First-principles data

With r²SCAN, we obtain for Rb4AuBr3 (space group #65) (remark: doubtful) a hole mass (harmonic mean over directions) of 3.566 m_e.
Calculations on CaMg3O2S2 (space group #5) with r²SCAN yield a hole mass (harmonic mean over directions) of 2.644 m_e.
With DFT-LDA, we obtain for MgAl2SeSTe2 (space group P1) (remark: doubtful) a hole mass (harmonic mean over directions) of 0.555 m_e.
Calculations on Pb2HfTiO6 (space group #44) with GGA-PBEsol yield a hole mass (harmonic mean over directions) of 1.177 m_e, a shear modulus (Hill average) of 48.76 GPa, a Young's modulus (Hill average) of 128.3 GPa, a Poisson's ratio (Hill average) of 0.316 and a longitudinal speed of sound in a polycrystal of 4.557 km/s.
With GGA-PBEsol, we obtain for CuAlSiSe4 (space group #82) (remark: doubtful) a hole mass (harmonic mean over directions) of 0.424 m_e.
With r²SCAN, we obtain for KRbNaBiF6 (space group #216) a hole mass (harmonic mean over directions) of 5.418 m_e.
With r²SCAN, we obtain for InSc3O6 (space group #148) (remark: doubtful) a hole mass (harmonic mean over directions) of 1.562 m_e.
With r²SCAN, we obtain for Ba2CoZnO2Se2 (space group #156) (remark: not the ground state) a hole mass (harmonic mean over directions) of 0.553 m_e and a largest spin moment on one atom of 2.350 μB.
Calculations on K2PbSnCl6 (space group #146) with r2SCAN+rVV10+SOC yield a hole mass (harmonic mean over directions) of 0.887 m_e.
With r2SCAN+SOC, we obtain for Ca2SrI6 (space group #189) a hole mass (harmonic mean over directions) of 0.754 m_e.
With r2SCAN+rVV10, we obtain for LiMnCl6 (space group #12) (remark: doubtful) a hole mass (harmonic mean over directions) of 2.035 m_e.
With GGA-PBEsol, we obtain for Ba2Zn2O2SeTe (space group #156) a hole mass (harmonic mean over directions) of 0.322 m_e, a shear modulus (Hill average) of 23.93 GPa, a Young's modulus (Hill average) of 62.19 GPa, an elastic constant C11 of 92.82 GPa and an elastic constant C12 of 47.79 GPa.
With vdW-DF-cx, we obtain for Hf2SnZrSe8 (space group P3m1) a hole mass (harmonic mean over directions) of 0.265 m_e.
With BEEF-vdW, we obtain for MgBeCu2F8 (space group P-1) (remark: doubtful) a hole mass (harmonic mean over directions) of 6.166 m_e.
Calculations on Lu2HfO5 (space group #15) with WC (remark: doubtful) yield a hole mass (harmonic mean over directions) of 2.012 m_e.
Calculations on MgHgS2 (space group #166) with DFT-LDA yield a hole mass (harmonic mean over directions) of 0.945 m_e.
With BEEF-vdW, we obtain for barium pyrophosphate (Ba2P2O7) (space group #12) (remark: doubtful) a hole mass (harmonic mean over directions) of 3.163 m_e.
With r²SCAN, we obtain for Zr3GeO8 (space group #12) a hole mass (harmonic mean over directions) of 2.079 m_e.
Calculations on Be3Cd3Se2Te4 (space group P3m1) with AM05+U yield a hole mass (harmonic mean over directions) of 0.253 m_e.
With GGA-PBEsol, we obtain for KAcSnPbSe4 (space group #119) a hole mass (harmonic mean over directions) of 0.093 m_e and a highest zone-centre vibration of the computed cell of 195.5 cm⁻¹.
With rVV10, we obtain for AsSb3STe5 (space group R3m) (remark: doubtful: the gap is so narrow that the bands may be inverted) a hole mass (harmonic mean over directions) of 0.119 m_e.
With r²SCAN, we obtain for Pb2SrS3 (space group #164) a hole mass (harmonic mean over directions) of 0.307 m_e.
Calculations on Tl2Se5 (space group I4/m) with GGA-PBEsol yield a hole mass (harmonic mean over directions) of 0.422 m_e, a shear modulus (Hill average) of 12.09 GPa, a Young's modulus (Hill average) of 30.27 GPa, an elastic constant C11 of 41.12 GPa and an elastic constant C12 of 0.71 GPa.
Calculations on BeCd3TeS3 (space group #160) with PBEsol+D3(BJ) (remark: doubtful) yield a hole mass (harmonic mean over directions) of 0.379 m_e.
With r2SCAN+rVV10, we obtain for H2Pb2SOI2 (space group #8) a hole mass (harmonic mean over directions) of 1.040 m_e and a highest zone-centre vibration of the computed cell of 3700 cm⁻¹.
Calculations on BaTa2Se6 (space group #162) with r²SCAN yield a hole mass (harmonic mean over directions) of 0.525 m_e.
With GGA-PBEsol, we obtain for AgHg2AlS4 (space group I-42m) (remark: doubtful: two programs disagree under PBEsol) a hole mass (harmonic mean over directions) of 1.409 m_e.
With LAK, we obtain for HgMg3Te2Se2 (space group #35) (remark: doubtful) a hole mass (harmonic mean over directions) of 0.351 m_e.
Calculations on BeZn5SSe5 (space group Pm) with GGA-PBEsol yield a hole mass (harmonic mean over directions) of 0.283 m_e, a shear modulus (Hill average) of 32.06 GPa, a Young's modulus (Hill average) of 83.24 GPa, a Poisson's ratio (Hill average) of 0.298 and a longitudinal speed of sound in a polycrystal of 4.696 km/s.
Calculations on GeSn2Se6 (space group #12) with SCAN+rVV10 (remark: doubtful) yield a hole mass (harmonic mean over directions) of 0.437 m_e.
With LMBJ, we obtain for Sr2PdH4 (space group I4/mmm) a hole mass (harmonic mean over directions) of 1.143 m_e.
Calculations on KRhTe2 (space group #164) with r2SCAN+D3(BJ)-ATM yield a hole mass (harmonic mean over directions) of 0.648 m_e.